PtGeS in Pca2<sub>1</sub>, #29 by a photovoltaic cell's simulation (drift-diffusion, with HSE06's gap and AMSET on r2SCAN's bands) => solar cell efficiency 8.8 %, fill factor under solar illumination 78 %, short-circuit current per unit incident power under solar illumination 145 mA/W, open-circuit photovoltage under sunlight 0.77 V
BaCu2Te2 in Pnma, light: sun, lifetime: 1, gap: G0W0, bands: semilocal by a photovoltaic cell's simulation (drift-diffusion, with G0W0's gap and AMSET on r2SCAN's bands) => solar cell efficiency 6.15 %, open-circuit photovoltage under sunlight 0.32 V, short-circuit current per unit incident power under solar illumination 307 mA/W, fill factor under solar illumination 62 %
PtSnS in P2<sub>1</sub>3, #198 by a photovoltaic cell's simulation (drift-diffusion, with HSE06's gap and AMSET on r2SCAN's bands) => solar cell efficiency 8.5 %, fill factor under solar illumination 68 %, short-circuit current per unit incident power under solar illumination 295 mA/W, open-circuit photovoltage under sunlight 0.43 V